DFT results

DFT-PBEsol predicts that Co<sub>2</sub>PAs (Pmc2<sub>1</sub>, No. 26) (biaxially strained by -3.6% in the (001) plane) has a density of states within about 0.2 eV of the Fermi level of 0.452 states/eV per atom and a mean in-plane stress, positive in tension of -11.91 GPa.
WC gives C40 tantalum disilicide (P6<sub>4</sub>22, No. 181) a density of states within about 0.2 eV of the Fermi level of 0.368 states/eV per atom.
DFT-r2SCAN predicts that Co<sub>2</sub>AgAu (P-6m2, No. 187) (uniaxially strained by +2.25% along [1-100]) has a density of states within about 0.2 eV of the Fermi level of 0.647 states/eV per atom, a spin polarisation near the Fermi level of -57.50 % and a largest spin moment on one atom of 2.049 μB.
DFT-r2SCAN predicts that PbTi2NbO6 (P4/mmm) has a density of states within about 0.2 eV of the Fermi level of 0.315 states/eV per atom, a spin polarisation near the Fermi level of 69.31 % and a largest spin moment on one atom of 1.692 μB.